Computed values

At the HSE06+D3(BJ) level, magnesium gallium selenide (Mg2Ga2Se5) (#164) (constrained to the Mg2Al2Se5 lattice) shows a theoretical lowest direct band-gap energy E_dir of 1.490 eV. According to DD-r2SCANH, Sc2PbTiO6 (R3) (+3.6% biaxial strain in the (0001) plane, other dimensions held) has a theoretical lowest direct band-gap energy E_dir of 4.397 eV. According to rVV10, Mg4Cd2TeSe5 (#1) (+2% axial strain in the [001] direction) has a theoretical lowest direct band-gap energy E_dir of 1.449 eV. According to HISS+SOC, MgHgBeS3 (Imm2) has a theoretical lowest direct band-gap energy E_dir of 3.017 eV. At the PBE0 level, zirconium sulfide (ZrS2) (#166) ((0001) biaxial strain, ε = +1%) shows a theoretical lowest direct band-gap energy E_dir of 3.032 eV. According to TPSSh, LiRhS2 (R-3m) has a theoretical lowest direct band-gap energy E_dir of 1.910 eV. According to HSE12s, B3N2P (#44) (biaxially strained by -1.5% in the (100) plane, cell otherwise fixed) has a theoretical lowest direct band-gap energy E_dir of 1.667 eV. At the HSE06 level, lanthanum scandium indium nitride (La2Sc2InN5) (#160) (constrained to the Y2Sc2InN5 lattice) shows a theoretical lowest direct band-gap energy E_dir of 1.135 eV.